DFT results

crystal; space group; theory; calculated lowest direct band-gap energy E_dir [eV]; experiment
Hf3TiO8; C222; GLLB-SC; 5.522; -
CuLaOTe; P4/nmm; LDA; 1.357; band gap 2.31 eV (298 K, bulk sample)